Calculated properties

crystal  symmetry  system  theory  remark  result
rhombohedral ordered Mg0.25Zn0.75Rh  R-3m  -  PBEsol  -  atomic volume 13.5 Å^3/atom
(010)-oriented orthorhombic MgMnZn6 surface  Amm2  12.4 Å thin film  HSE06  doubtful  E_vac − EF 3.76 eV